DFT results

intermetallic Mg₂PdGa₈ [P4/mmm, #123], neutral Gaᵢ, 33-atom cell, from the pure elements
functional: SevenNet-l3i5 (machine-learned potential)
ΔEf: 0.77 eV

intermetallic CaMgIn [P31m, #157], neutral Va_{In} (next to 3 Ca and 6 Mg), 27-atom cell, from the pure elements
functional: r2SCAN
ΔEf: 1.52 eV

infinite-layer BaCuO₂, neutral Va_{Cu}, 32-atom cell, from the pure elements
functional: PBEsol
ΔEf: 1.26 eV

calcium nickel antimonide CaNiSb₂ [P4/nmm, #129], neutral Sb_{Ni}, 32-atom cell, from the pure elements
functional: HSE06
remark: doubtful: it includes the strain energy of another functional's geometry
ΔEf: 1.69 eV

intermetallic Sc₃PdCu₈ [P3m1, #156], neutral Pd_{Cu} (site 1 of 4), 36-atom cell, from the pure elements
functional: r²SCAN+SOC
remark: doubtful: it includes the strain energy of another functional's geometry
ΔEf: -0.82 eV

Ti2TaRuAl4 [Pmm2], neutral Ti-on-Ta antisite, 32-atom cell, from the pure elements
functional: PBEsol
ΔEf: -0.48 eV

zirconium carbide Zr₆C₅ [C2/m, #12], neutral Va_{C} (site 3 of 3), 33-atom cell, C-rich
functional: r2SCAN
ΔEf: 2.15 eV

Sc2PdCu [Fm-3m], neutral Cu vacancy, 32-atom cell, from the pure elements
functional: r2SCAN
ΔEf: 0.97 eV

iron cobalt silicide Fe₂Co₅Si [Pbam, #55], neutral Va_{Fe}, 32-atom cell, from the pure elements
functional: HSE06
remark: doubtful: it includes the strain energy of another functional's geometry
ΔEf: 1.73 eV

In2Ga3P4As [Imm2], neutral P vacancy (site 2 of 4), 30-atom cell, from the pure elements
functional: PBEsol
ΔEf: 2.17 eV

strontium lanthanum ruthenium oxide SrLa₂RuO₆ [R3̄, #148], neutral Va_{O}, 30-atom cell, from the pure elements
functional: r2SCAN
ΔEf: 4.50 eV

calcium yttrium nickel arsenide CaYNi₂As₂ [P6₃/mmc, #194], neutral Va_{Y}, 36-atom cell, from the pure elements
functional: HSE06
remark: doubtful: it includes the strain energy of another functional's geometry
ΔEf: 5.48 eV

AsNbO₄ [Pc, #7], neutral Va_{O} (site 1 of 4), 24-atom cell, from the pure elements
functional: LDA
remark: doubtful: it includes the strain energy of another functional's geometry
ΔEf: 4.63 eV

scandium zinc chromium oxide ScZnCrO₄ [Imma, #74], neutral Va_{Zn}, 28-atom cell, from the pure elements
functional: r²SCAN+rVV10
ΔEf: 4.71 eV

tungsten molybdenum nitride W₇MoN₈ [P2, #3], neutral Mo_{W} (site 3 of 4), 32-atom cell, from the pure elements
functional: r2SCAN
ΔEf: -0.58 eV

intermetallic SrIr₂GaSn [P4/nmm, #129], neutral Va_{Ir} (4-fold site), 30-atom cell, from the pure elements
functional: r²SCAN+SOC
remark: doubtful: it includes the strain energy of another functional's geometry
ΔEf: 0.71 eV

UB2 [P6/mmm], neutral B vacancy, 36-atom cell, U-rich
functional: HSE06
remark: doubtful: it includes the strain energy of another functional's geometry
ΔEf: 2.79 eV

hafnium telluride HfTe₅, neutral Hf_{Te} (site 5 of 5) in a sheet, 30-atom cell, Hf-rich
functional: PET-OMAD-S (machine-learned potential)
remark: doubtful: a label or description may not fit the structure that was computed
ΔEf: -0.40 eV

cobalt nickel arsenide CoNiAs [Pnma, #62], neutral As_{Co}, 24-atom cell, from the pure elements
functional: r2SCAN
remark: doubtful: it includes the strain energy of another functional's geometry
ΔEf: 3.37 eV

Ti₆C₅F [C2/m, #12], neutral Va_{C} (site 2 of 3), 36-atom cell, from the pure elements
functional: r2SCAN
ΔEf: 2.33 eV

LaNiCu11 [P-1], neutral Ni-on-Cu antisite (next to 8 Cu and 2 Ni), 26-atom cell, from the pure elements
functional: HSE06
remark: doubtful: it includes the strain energy of another functional's geometry
ΔEf: 0.04 eV

Ruddlesden-Popper Sr₃Mn₂O₇, neutral Va_{O} (site 3 of 3), 48-atom cell, from the pure elements
functional: r²SCAN+rVV10
remark: not the ground state; doubtful: it includes the strain energy of another functional's geometry
ΔEf: 2.48 eV

barium manganese tin oxide Ba₃MnSn₂O₉ [P3̄m1, #164], neutral Va_{Sn}, 30-atom cell, from the pure elements
functional: r²SCAN+rVV10
ΔEf: 9.55 eV

tin bismuth telluride Sn₄BiTe₅ [R3̄m, #166], neutral Bi_{Te} (site 3 of 3), 30-atom cell, from the pure elements
functional: r2SCAN
ΔEf: 0.16 eV

HfZr2V2N5 [R-3m], neutral Hf-on-Zr antisite, 40-atom cell, from the pure elements
functional: MS1
remark: doubtful: it includes the strain energy of another functional's geometry
ΔEf: -2.50 eV

zirconium antimonide Zr₂Sb [I4/mmm, #139], neutral Va_{Zr} (5-fold site), 30-atom cell, Zr-rich
functional: GAM
remark: doubtful: it includes the strain energy of another functional's geometry
ΔEf: 2.57 eV

intermetallic Ti₃AgCu₄ [Pmm2, #25], neutral Va_{Ti} (next to 2 Ag, 7 Cu and 3 Ti), 32-atom cell, from the pure elements
functional: PBEsol
ΔEf: 1.72 eV

Ba₂Mg₂Sb₂O [P6₃/mmc, #194], neutral Va_{Mg}, 42-atom cell, from the pure elements
functional: PBEsol
ΔEf: 2.90 eV

Au₄GeP₁₀ [R3m, #160], neutral P_{Au} (4-fold site), 30-atom cell, from the pure elements
functional: LAK
remark: doubtful: it includes the strain energy of another functional's geometry
ΔEf: 3.65 eV

Hg₁₀SSeTe₈ [P1, #1], neutral Va_{Hg} (site 2 of 10), 40-atom cell, from the pure elements
functional: r2SCAN
remark: doubtful
ΔEf: 1.53 eV

Mg5Pd4In4 [P-1], neutral Pd vacancy, 26-atom cell, from the pure elements
functional: r2SCAN
ΔEf: 1.43 eV

intermetallic Nb₂W₃Mo₂ [R3̄m, #166], neutral Va_{Nb}, 28-atom cell, from the pure elements
functional: PET-MAD-S 1.6 (machine-learned potential)
ΔEf: 3.41 eV